compound & symmetry & system & functional & remark & result \\
\hline
Ge$_4$Se$_3$S & P$\bar{1}$ & substitutional molybdenum impurity at the germanium site (MoGe), ordered alloy, Wyckoff position 2i, coordination 1 S + 2 Se, d$_{avg}$ = 2.53 Å, Δμ = 0 relative to the pure elements & rev-vdW-DF2 with HSE06 band edges & not checked against measurements & formation energy with Fermi level in mid gap 1.62 eV; most stable charge with Fermi level in mid gap 0.00 e \\
clean Ru(0001) & - & C atom (in C7H9; bonded to H and 2 C, and to Ru of the surface; one of 4 alike) of the adsorbed product of the step Ru(EtCp)2 → Ru(EtCp)* + EtCp*, coverage 0.99 × 10¹⁴ cm⁻² & RPBE ΔSCF on r2SCAN+rVV10 geometries & not checked against measurements; the product may have lower forms & core-level C 1s binding-energy shift (relative to C bonded to H, 2 C and Ru in gaseous Ru(EtCp)2, the lower in binding energy of 2 such, after adding the adsorbate-free surface's work function) -0.80 eV \\
the reaction CH3OH* → CH3* + OH* on Mo(321) precovered with 6.3 Br per nm² & - & 1.11 nm² cell & harmonic transition-state theory on optB88-vdW//rev-vdW-DF2 & the same calculation in rev-vdW-DF2 missed its lab check on clean surfaces' barriers; a structure isn't fully relaxed; the layer rearranges into a higher form than its reference, and a lower one may exist; a lower path, on which other bonds change too, may exist; any barrier to entering the layer is left out & log10 of the reaction probability per collision from the gas (300 °C, if the layer doesn't block it) -2.9 \\
bond scission in adsorbed SiHBr$_3$ yielding SiBr$_3$* + H* on the Si/Ti-terminated (131) plane of the C54 polymorph of TiSi$_2$ (Miller indices for a < b < c) & - & - & rev-vdW-DF2 & this method missed its lab check; it probably has a faster way to split & activation barrier from the adsorbed reactant 0.05 eV; energy of the transition state relative to the gas-phase reactant -1.17 eV \\
β-Ga2O3 & C2/m & Al on Ga's site next to Li on Ga's site, charge +1, spin 3/2, on the Ga site with 4 O at a mean 1.84 Å and the Ga site with 6 O at a mean 2.00 Å, about C1 symmetry, nucleus: O with 3 Ga at 1.85 to 2.00 Å, 4.98 Å from the atom with the most spin & r2SCAN on HSE06 geometries & the ground state is unsure & quadrupole coupling eQVzz/h of ¹⁷O 2.51 MHz; net spin on the atom (in its Voronoi cell) 0.172 electrons \\
alpha-cristobalite SiO$_2$ (101) surface carrying 4.9 × 10¹⁴ single silanols/cm² & - & band of the O-H stretch of hydrogen-bonded OH bonded to Si (the higher in wavenumber of 2 such; one mode per cell) at the reacting site before the step Ge-O-H* + Hf(NMe2)4 → Ge-O-Hf(NMe2)3* + HNMe2 (earlier: GeCl4 binds at O-H and loses Cl as HCl, then H2O replaces the grafted group's Cl with OH, releasing HCl (three times)), simulation cell of 1.6 nm² & r2SCAN+rVV10 & - & mean length of the stretching bonds 0.971 Å; Cartesian force constant between the bond's two atoms (along the bond) 45.0 eV/Å²; hydrogen-bond length from H to O 1.96 Å \\
o-hafnium oxide & Pca2$_1$ & substitutional yttrium impurity at the hafnium site (YHf), charge +1, spin 1, about C1 symmetry, nucleus: O with 3 Hf at 2.07 to 2.18 Å, 6.69 Å from the atom with the most spin & HSE06 & a lower, rearranged state exists; the defect's images may have set the spin's place; the electron may be partly the host's own & net p spin on the atom (in its PAW sphere) 0.036 electrons \\
Ti2AlC & P63/mmc & N migration by the interstitial mechanism & r2SCAN+rVV10 on rescaled r2SCAN geometries & not checked against measurements; reaching this path from the most stable site may cost more & migration barrier for diffusion within the (001) plane (without zero-point energy) 1.44 eV; migration barrier for diffusion within the (001) plane (with zero-point energy from r2SCAN) 1.41 eV \\
platinum & Fm$\bar{3}$m & S–vacancy complex, vacancies in thermal equilibrium, H$_2$S and H$_2$ partial pressures of 1 bar each, neglecting compound formation & RPBE on rescaled r2SCAN geometries & not checked against measurements; run without spin, though r2SCAN would give the crystal moments & log10 of the solubility in S atoms per host atom (100 °C) -20.9; log10 of the solubility in S atoms per host atom (400 °C) -12.3; log10 of the solubility in S atoms per host atom (800 °C) -8.1 \\
amorphous indium gallium oxide with an atomic In:Ga ratio of 3:1 & - & O atom (neighbours In at 2.10 Å (which has 4 O), In at 2.17 Å (4 O), In at 2.18 Å (6 O), In at 2.25 Å (7 O); 2.7 Å from the defect) at an O vacancy (charge 0; the missing O was bonded to 4 In; nearest metals In at 1.7 Å, In at 2.2 Å, In at 2.4 Å, In at 2.8 Å and In at 3.3 Å) & HSE06 on r2SCAN geometries & such values missed their lab check; a learned potential made the glass; it may ionize in a larger cell & quadrupole coupling C_Q of ¹⁷O 1.28 MHz; field-gradient asymmetry η 0.51 \\
out-diffusion of B toward the ferromagnetic Ni(111) surface & - & B areal density 2.1 nm⁻², from the energetically preferred site 2.15–4.3 Å below the surface to that in the top 2.15 Å & BEEF-vdW on rescaled rev-vdW-DF2 geometries & not checked against measurements & overall barrier (without zero-point energy) 1.39 eV \\
bixbyite indium oxide & - & vacancy-fluorine pair (Va$_\text{In}$–F$_\text{i}$), In site in a shell of 6 O, mean radius 2.19 Å, charge states 0 and -1 with net moments of 2 μB and 1 μB respectively & r2SCAN & the same atoms are lower as another defect; one charge is never the lowest (negative U); such barriers missed their lab check, and real ones can be far lower & classical capture barrier from the configuration-coordinate curves (electron capture at charge 0) 0.18 eV \\
single Mg atom adsorbed at the B step edge (triangular microfacet) of Zn(0001) & - & - & transition-state theory on r2SCAN+rVV10 & this method missed its lab check on barriers; the prefactor is assumed, and may be tenfold off; only a scale, as the barrier is under 3 kT & rate per path of descending the step by exchange (25 °C) 4.9e+11 s⁻¹; rate per path of descending the step by exchange (100 °C) 6.2e+11 s⁻¹; rate per path of descending the step by exchange (250 °C) 8.2e+11 s⁻¹; rate per path of descending the step by exchange (400 °C) 9.5e+11 s⁻¹ \\
amorphous In-Zn oxide (In:Zn = 1:3) & - & In atom (with a share of the trapped electrons; neighbours O at 2.16, 2.21, 2.25 and 2.45 Å; nearest metal In at 2.89 Å; 2.93 Å from the defect) at interstitial H (charge -1; as a hydroxyl; nearest metals Zn at 2.4 Å, Zn at 2.9 Å, In at 2.9 Å, Zn at 2.9 Å and In at 3.0 Å) & LAK on r2SCAN geometries & such values missed their lab check, which had only other elements; a learned potential made the glass; it may ionize in a larger cell; metals trap two of the electrons, and in HSE06 such forms are almost never as stable as charge +1; includes a lasting rearrangement of the glass; the sign means little, as η is near 1 & quadrupole coupling C_Q of ¹¹⁵In -146 MHz; field-gradient asymmetry η 0.93 \\
the reaction Co(iPr-amd)2(g) + 2 SiH4(g) → CoSi2(s) + 2 HiPr-amd(g) + 3 H2(g) & - & HiPr-amd: N,N'-diisopropylacetamidine, iPr-amd: N,N'-diisopropylacetamidinate & optB88-vdW//rev-vdW-DF2 & this method missed its lab check, putting depositions too far uphill & electronic reaction energy -3.09 eV; reaction free energy with each gas at 1 bar (200 °C) -4.25 eV; reaction free energy with each gas at 1 bar (300 °C) -4.50 eV; reaction free energy with each gas at 1 bar (400 °C) -4.76 eV \\
Os$_2$Al$_3$ & I4/mmm & unsupported nanowire of diameter 1.06 nm with its axis along [100], made, wire stoichiometry Al$_{12}$Os$_8$, 20 atoms in the 1D unit cell, temperature 300 K, axial current flow & PBEsol on rescaled r2SCAN geometries & not checked against measurements; functionals differ widely on its moments & ballistic conductance 8.65 G₀; ballistic conductance per cross-sectional area 0.762 ×10¹⁵ S/m²; ratio to the bulk's ballistic conductance per area 1.37; ratio to the bulk's conductivity (at the same constant relaxation time) 0.816; share of the ballistic conductance in the majority spin channel 47 % \\
supported Sb_6 cluster on 1L PtSe$_2$ (1T polytype) & - & lowest-energy structure found, unreacted with the surface & rev-vdW-DF2 & the same calculation in r2SCAN+rVV10 missed its lab check & binding energy per atom against free atoms (positive if bound) 2.56 eV; energy to split into adsorbed clusters of 4 and 2 atoms 1.18 eV; energy to split into adsorbed clusters of 3 and 3 atoms 1.84 eV \\
Ge at the Σ5 (210)[001] symmetric tilt grain boundary in fcc Rh & - & substituting on the most open Rh site, one solute atom per 0.81 nm² & r2SCAN & this method missed its lab check & segregation energy from a substitutional site in bulk Rh (negative if bound) 0.06 eV \\
reactant complex of the gas-phase abstraction Rh(EtCp)(CO)2 + F → Rh(cyclo[C(CH2CH2)CHCHCHCH])(CO)2 + HF & - & doublet state & PBE0-D3(BJ)//ωB97X-D3(BJ) & not checked against measurements & enthalpy at 298 K relative to the separated reactants -180.9 kJ/mol \\
aluminum fluoride & - & F primary knock-on atom (PKA), α-AlF$_3$ structure, PKA bonded to 2 Al, 176-atom cell, T = 0 K, PKA direction [-0.58 -0.37 0.94 1], 82° off the closest bond direction, path passing 0.9 Å from the F atom 2.8 Å downstream, one run with E$_{PKA}$ = 18.8 eV & r2SCAN molecular dynamics & - & distance of the struck atom from its site (at 3.26 fs) 0.45 Å; distance of the struck atom from its site (at 4.07 fs) 0.56 Å; distance of the struck atom from its site (at 6.54 fs) 0.88 Å; distance of the struck atom from its site (at 9.08 fs) 1.20 Å; distance of the struck atom from its site (at 13.71 fs) 1.68 Å; distance of the struck atom from its site (at 21.17 fs) 2.14 Å \\
cubic yttrium oxide & Ia$\bar{3}$ & substitutional silicon impurity at the yttrium site (SiY), on Y bonded to 6 O at 2.28 Å on average, magnetization 0 μB per cell at charge -1 and 1 μB per cell at charge -2, not the lowest-energy form at charge -1 & DD-r2SCAN + one-dimensional multiphonon theory with HSE06 coupling & it has rearranged away from the named sites; other routes probably dominate; such values missed their lab check badly, and real capture can be far faster & direct multiphonon capture cross-section at 300 K (electron capture at charge -1) 7.3e-19 cm² \\
rutile SnO2 & P42/mnm & Hg on Sn's site, charge -1, spin 1/2, about C2h symmetry, nucleus: O with 3 Sn at 2.05 to 2.08 Å, 4.69 Å from the atom with the most spin, mean of 2 alike & PBEsol on HSE06 geometries & - & isotropic ¹⁷O hyperfine coupling a -11.1 MHz; axial ¹⁷O hyperfine coupling b (A∥ = a + 2b) -3.65 MHz; quadrupole coupling eQVzz/h of ¹⁷O 6.54 MHz; net spin on the atom (in its Voronoi cell) 0.022 electrons \\
the fifth transition state in the aqueous cleavage of the Si-N bond of Si(NH2)3-N(SiH3)2 (a cluster model of silicon nitride) by water (helped by H3PO4) & - & 3 further explicit waters, etchant at 1 mol/L, associative path; at this point: H transfer & B3LYP-D4/C-PCM & - & magnitude of the imaginary frequency 255 cm-1 \\
unsupported 8-cation-layer ZrO$_2$ (110) slab cleaved from the cubic Fm-3m phase & - & 36 Å² surface cell, 3 H$_2$O added to each of the top and bottom faces & r2SCAN+rVV10 & not checked against measurements; the film left that phase as it relaxed, and what it became depends on the search; some molecules are loosely bound and turn easily; sensitive to the arrangement of H & spacing between cation layers 1 and 2 (counted from the face with the higher vacuum level) 1.658 Å; spacing between cation layers 2 and 3 (counted from the face with the higher vacuum level) 2.032 Å; spacing between cation layers 3 and 4 (counted from the face with the higher vacuum level) 1.653 Å; spacing between cation layers 4 and 5 (counted from the face with the higher vacuum level) 2.033 Å; spacing between cation layers 5 and 6 (counted from the face with the higher vacuum level) 1.655 Å; spacing between cation layers 6 and 7 (counted from the face with the higher vacuum level) 2.021 Å \\
clean Ir(111) & - & N atom (bonded to C and W) of intact adsorbed W(NtBu)2(NMe2)2, coverage 0.63 × 10¹⁴ cm⁻² & r2SCAN+rVV10 & - & bond length N-C 1.44 Å; bond length N-W 1.77 Å; height above the adsorbate-free surface's top heavy atom 4.0 Å \\
gas-phase oxidative addition IrCp + HCl → IrHCpCl & - & - & ωB97M-V//ωB97X-D3(BJ) & this method missed its lab check on transition metals' reaction enthalpies; strong spin-orbit coupling is left out & reaction enthalpy at 298 K -335.3 kJ/mol; Gibbs energy of reaction at 100 °C and 1 bar -273.2 kJ/mol; Gibbs energy of reaction at 200 °C and 1 bar -256.3 kJ/mol; Gibbs energy of reaction at 300 °C and 1 bar -239.4 kJ/mol; Gibbs energy of reaction at 400 °C and 1 bar -222.6 kJ/mol \\
amorphous In-Ga-Zn oxide (In:Ga:Zn = 1:1:2) & - & 36 Zn atoms, defect-free, quenched sample 8 & r2SCAN & not checked against measurements; a learned potential made the glass & mean initial-state Zn 1s binding-energy shift (of the 29 bonded to 4 O, relative to the mean of all) 0.01 eV; mean initial-state Zn 1s binding-energy shift (of the 7 bonded to 5 O, relative to the mean of all) -0.04 eV \\
homogeneous gas reaction in which BBr$_3$ and SiH$_2$Cl$_2$ swap ligands to yield BHBr$_2$ and SiHBrCl$_2$ & - & - & transition-state theory with Eckart tunneling on ωB97M-V//ωB97X-D3(BJ) & not checked against measurements & log10 of the rate constant in cm³ molecule⁻¹ s⁻¹ (100 °C, high-pressure limit) -26.6; log10 of the rate constant in cm³ molecule⁻¹ s⁻¹ (200 °C, high-pressure limit) -24.2; log10 of the rate constant in cm³ molecule⁻¹ s⁻¹ (300 °C, high-pressure limit) -22.5; log10 of the rate constant in cm³ molecule⁻¹ s⁻¹ (400 °C, high-pressure limit) -21.4 \\
elementary step Mo(cyclo[CCHCHCHCHCH])(C$_6$H$_6$)* → Mo(C$_6$H$_6$)* + cyclo[CCHCHCHCHCH]* over Mo$_5$Si$_3$(110) with Si termination & - & - & harmonic transition-state theory on rev-vdW-DF2 & this method missed its lab check on barriers & log10 of the forward rate constant in s⁻¹ (200 °C) 5.5; log10 of the forward rate constant in s⁻¹ (300 °C) 6.7; log10 of the forward rate constant in s⁻¹ (400 °C) 7.6; log10 of the backward rate constant in s⁻¹ (300 °C, per site at unit coverages) 1.0 \\
diamond (carbon) & - & substitutional tungsten atom (WC), net spin moment: 0 μB for charge -2, 1 μB for charge -3 & r2SCAN & an unsure charge correction; one charge would lose its carrier to a band & mass-weighted displacement ΔQ between the charge states (-2/-3) 2.09 amu^½ Å; largest displacement of an atom between the charge states (-2/-3) 0.14 Å \\
bilayer of MoSSe (Se-Mo-S from the bottom) on MoSSe (S-Mo-Se from the bottom) sliding from AbA BcB to AbA CaC stacking & - & P$_⊥$ = 1 GPa, sites bottom → top, anions uppercase & rev-vdW-DF2 & not checked against measurements; sensitive to the choice of valence shells & energy of a shear domain wall (Frenkel-Kontorova model) 1.061 eV/nm; energy of a tensile domain wall (Frenkel-Kontorova model) 1.702 eV/nm; width of a tensile domain wall (Frenkel-Kontorova model) 5.36 nm \\
bilayer of PtSSe (Se-Pt-S from the bottom) on H-MoTe2 in AbA AbC stacking & - & stacking listed bottom to top, anions in uppercase, layers strained to a common in-plane lattice constant & rev-vdW-DF2 & not checked against measurements; sensitive to the choice of valence shells & energy relative to AbA BcA stacking 93.36 meV per unit cell; interlayer spacing between the facing atomic planes 3.963 Å \\